DFT results

Task: estimate the r2SCAN result for B solute in Co at 700 K.
Answer: free energy of solute segregation to grain boundaries -2.164 eV, most negative segregation energy -2.211 eV and volume change per solute atom 5.917 Å³

Q: What does r2SCAN+rVV10 with HSE06 band edges give for a Ni3Ge (111) contact to CaF2 (111) (remark: this method failed a lab check: a barrier's change between two metals on one substrate)?
A: The n-SBH is 3.87 eV and the p-SBH is 5.62 eV.

Task: estimate the r2SCAN+rVV10 result for PtTe (0001) on AlF3 (0001) (remark: this method failed a lab check: work of separation).
Answer: interfacial work of separation 0.17 J m⁻²

Q: What does r2SCAN+rVV10 give for PtAl (100) on GeS (001)?
A: The shortest film–substrate distance is 2.32 Å and the interface dipole Δ is -0.11 eV.

Q: What does a dielectric-dependent hybrid + SOC give for the interface of β-Al0.25Ga1.75O3 with β-Al1.5In0.5O3 (substrate: β-Ga2O3(010)) (remark: this method failed a lab check: barrier for holes)?
A: The valence band offset ΔE_v (positive if lower in β-Al1.5In0.5O3) is 0.259 eV.

Task: estimate the r2SCAN+rVV10 with HSE06 band edges result for monolayer MoTe2 on Zn(10-10) (remark: this method failed a lab check: a barrier's change between two contacts, against spectra).
Answer: n-SBH 0.618 eV and p-SBH 0.758 eV

Task: estimate the HSE06 + SOC result for the interface of Al0.4375Ga0.5625N with Al0.75Ga0.25N (substrate: GaN(0001)) (remark: this method failed a lab check: barrier for holes).
Answer: valence band offset ΔE_v (positive if lower in Al0.75Ga0.25N) 0.141 eV

Task: estimate the r2SCAN+rVV10 result for ZrSiS (001) on Si (100).
Answer: shortest film–substrate distance 2.28 Å and interface dipole Δ -0.04 eV

Q: What does r2SCAN+rVV10 with HSE06 band edges give for a Ta5Ge3 (110) contact to AlSb (110) (remark: this method failed a lab check: a barrier's change between two metals on one substrate)?
A: The n-SBH is 0.92 eV and the p-SBH is 0.63 eV.

Task: estimate the r2SCAN with HSE06 band edges result for ScCo/3C-SiC (100) (remark: this method failed its lab check).
Answer: n-SBH 0.19 eV and p-SBH 2.04 eV

Task: estimate the r2SCAN+rVV10 result for P-4m2 AlGaAs2(100) [zincblende (110)] on R-3 CaPdF6(01-12).
Answer: interfacial work of separation 3.39 J m⁻², shortest film–substrate distance 1.66 Å and interface dipole Δ -1.70 eV

Q: What does HSE06 + SOC give for the interface of Al0.25Ga0.75As with Al0.75Ga0.25As (substrate: Al0.75Ga0.25As(001))?
A: The conduction band offset ΔE_c (positive if lower in Al0.25Ga0.75As) is 0.073 eV, the valence band offset ΔE_v (positive if lower in Al0.75Ga0.25As) is 0.298 eV, the calculated energy gap of Al0.25Ga0.75As is 1.605 eV and the calculated energy gap of Al0.75Ga0.25As is 1.976 eV.